Simulation summary

compound	symmetry	system	theory	remark	result
Lu4PdPtN4	Cmmm	-	DFT-r2SCAN	-	electronic DOS in a window of about ±0.2 eV centered on the Fermi energy 0.071 states/eV per atom
Pd3Co2In2	C2/m	-1.5% biaxial strain in the (100) plane	DFT-r2SCAN	-	electronic DOS in a window of about ±0.2 eV centered on the Fermi energy 0.504 states/eV per atom; spin polarization near the Fermi level -35.10 %; highest spin moment of any atom 1.891 μB
C9H5N	P-1, No. 2	ε_biax = -0.75% in the (001) plane	r2SCAN+D3(BJ)	-	hole conductivity effective mass (directional harmonic mean) 3.750 m0; strain energy Es 0.076 meV per atom; mean in-plane stress σ∥ (positive = tensile) -0.138 GPa
PtRuTa2	Cmmm, No. 65	-0.8% uniaxial strain parallel to [001]	PBEsol+DMFT	-	maximum PM-phase persistent d-shell moment 0.000 μB; largest instantaneous d-electron local moment 1.486 μB; quasiparticle mass enhancement 1.026
MnFePt2Ni4	Pmm2	-	BEEF-vdW	-	magnetic moment per atom 1.2 Bohr magnetons per atom
MnSn6	Cmcm, No. 63	P = 4 GPa	DFT-PBEsol	-	electronic DOS in a window of about ±0.4 eV centered on the Fermi energy 0.606 states/eV per atom; spin polarization near the Fermi level -15.23 %; highest spin moment of any atom 2.986 μB
MgAg2TeSe4	Cmmm	-	WC	-	electronic DOS in a window of about ±0.4 eV centered on the Fermi energy 0.527 states/eV per atom
Ni2Co4Al3	P-3m1	-	DFT-PBEsol	-	average volume per atom 11 Å³ per atom
Ba3Ga2Ge2	Immm	-	DFT (LDA)	doubtful: it includes the strain energy of another functional's geometry	ΔEf -0.7 eV per atom
SiTe2	Pa-3	+1.6% uniaxial strain along [111], other dimensions held	HISS	-	electronic DOS in a window of about ±0.4 eV centered on the Fermi energy 0.451 states/eV per atom
BiOF	P3m1	-	r2SCAN+D3(BJ)	-	ΔEf -1.7 eV per atom
BeCu3Te4	P-43m	-	N12	without LO-TO splitting	highest Γ-point phonon frequency 499 cm-1